First-principles data

Within rev-vdW-DF2, MoI<sub>3</sub> in P6<sub>3</sub>/mcm, No. 193 (remark: has imaginary modes; open d shells are described poorly without a U) is found to have an energy above this structure for a polymorph in space group Pmmn of 0.003 eV atom⁻¹.